At the ωB97M-V//r2SCAN+rVV10 level, the etch step (*O)2Si(OH)2 + H2O(g) → (*O)Si(OH)3 + *OH (H2O breaking the Si-O back bond) on amorphous SiO2 surface with an OH density of 4.1 nm⁻² (starting geometry around one Si atom: Si-O bonds of 1.60, 1.63, 1.64 and 1.64 Å, in a cell of 1.45 nm²) (remark: r2SCAN+rVV10 missed its lab check on barriers; a higher saddle may lie on the way; one patch of a glass that a learned potential made; one site of one small amorphous model; the surface is metastable, as it has a lower form) shows a reverse barrier of 1.04 eV.
According to r2SCAN+rVV10, the etch step *RuO3 + *O → RuO4(g) (the Ru is an adatom, and takes O from the terrace) on Ru(10-10) with 1.1 O/nm² on the terrace (0.92 nm² slab cell) (remark: not checked against measurements; a higher saddle may lie on the way; its electronic state is in doubt; r2SCAN+rVV10's magnetism here may be an artefact; the saddle may be that of another motion) has a reverse barrier (from the adsorbed products) of 0.60 eV.
At the HSE06-D3(BJ)//r2SCAN+rVV10 level, the reaction PH2* + H* → PH* + H2(g) (elimination from an adsorbed fragment; the group's H leaves with the other site's H) at two bonded surface atoms (Ge-PH2 and Ge-H) on otherwise H-covered Si(110) (1.25 nm² cell) (remark: not checked against measurements; the path's product lies well above the lowest) shows a reverse barrier (from the adsorbed products) of 0.06 eV.
According to RPBE//r2SCAN+rVV10, the reaction Ga(CH3)3(g) + NH2* → NH(Ga(CH3)2)* + CH4(g) (exchange with a surface group; the two bonds swap partners) at a surface Ga atom on otherwise clean GaN(10-10) (a neighbouring N bears H, 1.32 nm² cell) (remark: not checked against measurements; a higher saddle may lie on the way; the saddle covers only a later part of the step; the saddle covers only part of the step) has a reverse barrier (from the adsorbed products) of 0.47 eV.
At the r2SCAN level, near-interface oxygen vacancy in a-HfO2/a-SiO2, structural model 2 (1.0 Å into the amorphous HfO2 from interface 1, total charge 0, reaction: the O vacancy + H2 → 2 H on its cations) (remark: one path at one site in one model; the H2 is bound to the site; not checked against measurements) shows a reverse barrier of 1.30 eV.
At the ωB97M-V//r2SCAN+rVV10 level, the reaction GeH4(g) + H* → GeH3* + H2(g) (exchange with a surface group; the molecule's H atom bonds to the surface group's H atom, and the rest of the molecule stays on the surface) at a surface N adatom on AlN(0001)-2×2, N adatom structure, H-covered (in-plane supercell area 1.00 nm²) (remark: not checked against measurements; the product isn't quite the equation's) shows a reverse barrier (from the adsorbed products) of 0.38 eV.
At the HSE06 level, a Si dangling bond back-bonded to three Si atoms near the Al2O3/Si(001) interface (0.9 Å into the Si from interface 1, the upper (001) face of Si against Al2O3, total charge -1, reaction: Si-H + H in a bond of the channel → bare Si + H2) (remark: one path at one site in one model; the atom ends bonded to another, not bare; the bonds that change differ from those named; the products have a lower arrangement; this method missed its lab check) shows a reverse barrier of 1.12 eV and a reaction energy (final less initial state) of 0.94 eV.
At the r2SCAN+rVV10 level, an O-site vacancy near the SiO2 (nitrided)/SiC (4H, polar faces) interface (0.6 Å into the amorphous SiO2 from interface 2, the C face, (000-1), of 4H-SiC against nitrided SiO2, total charge 0, reaction: Si-C + H2O → Si-OH + H-C) (remark: one path at one site in one model; an end point may not be fully relaxed; may include a change elsewhere in the stack; not checked against measurements) shows a reverse barrier of 1.95 eV.
At the r2SCAN+rVV10 level, the etch step CCl4(g) → CCl3 (on 2 Mg) + Cl (on 2 Mg), where the CCl3 is held only through its Cl, with no bond from its C to the surface (CCl4 breaking its C-Cl bond) on uncovered MgO (100) crystal face (A_cell = 1.41 nm²) (remark: not checked against measurements; a far lower form of the product probably exists; the saddle may be that of another motion) shows a reverse barrier of 0.04 eV.
According to r2SCAN+rVV10, a Ge dangling bond back-bonded to three Ge atoms near the HfO2/Ge(001) interface (0.7 Å into the Ge from interface 2, the lower (001) face of Ge against HfO2, total charge 0, reaction: Ge-H + H′2 → Ge-H′ + HH′) (remark: one path at one site in one model; an end point may not be fully relaxed; more than one step, with one saddle converged; not checked against measurements) has a reverse barrier of 1.18 eV.
At the HSE06 level, a Ga dangling bond back-bonded to three As atoms near the Al2O3/In0.5Ga0.5As(110) interface (1.2 Å into the In0.5Ga0.5As from interface 1, the upper (110) face of In0.5Ga0.5As against Al2O3, total charge -1, reaction: Ga-H + H in a bond of the channel → bare Ga + H2) (remark: one path at one site in one model; the atom ends bonded to another, not bare; the bonds that change differ from those named; not checked against measurements) shows a reverse barrier of 1.02 eV and a reaction energy (final less initial state) of -0.11 eV.
At the HSE06-D3(BJ)//r2SCAN+rVV10 level, the reaction Hf(NMe2)4 → Hf(NMe2)3* + NMe2* (dissociative adsorption) on bare (10-10) surface of wurtzite ZnO (in-plane supercell area 1.34 nm²) (remark: r2SCAN+rVV10 missed its lab check on barriers; a higher saddle may lie on the way; crowded by its periodic images; the saddle covers only a later part of the step; the saddle covers only part of the step) shows a reverse barrier of 0.11 eV.
According to r2SCAN, an As–As bonded As dangling bond with two further Ga back-bonds, close to the Al2O3-on-As-terminated GaAs(001) interface (1.6 Å into the GaAs from interface 2, the lower As-terminated (001) face of GaAs against Al2O3, total charge 0, reaction: As-H → H in one of that atom's back bonds) (remark: one path at one site in one model; the bonds that change differ from those named; not checked against measurements) has a reverse barrier of 1.10 eV.
According to RPBE, an O vacancy near the interface of Al2SiO5 on GaN(0001) (2.4 Å into the amorphous Al2SiO5 from interface 1, the Ga face, (0001), of GaN against Al2SiO5, total charge 0, reaction: Si-Si + H2 → Si-H + H-Si) (remark: one path at one site in one model; not checked against measurements) has a reverse barrier of 2.14 eV.
According to r2SCAN+rVV10, the etch step (*N)2(*NH)Hf(NH2) + HF(g) → (*N)2(*NH)HfF + NH3(g) (HF replacing NH2; Hf in place of the reacting Si atom; the site also has a dative bond to *NH) on β-Si3N4(0001) slab capped with 6.0 NH2/nm² and 6.0 NH/nm² (A_cell = 1.50 nm²) (remark: this method missed its lab check on barriers; a higher saddle may lie on the way; the saddle covers only a later part of the step; the saddle covers only part of the step; the saddle may be that of another motion) has a reverse barrier (from the adsorbed products) of 0.19 eV.
According to HSE06, a Ga dangling bond back-bonded to three As atoms near the HfO2/GaAs(110) interface (1.0 Å into the GaAs from interface 2, the lower (110) face of GaAs against HfO2, total charge 0, reaction: Ga• + NH3 → Ga-NH2 + H) (remark: one path at one site in one model; the released atom ends up bonded, not free; not checked against measurements) has a reverse barrier of 0.99 eV.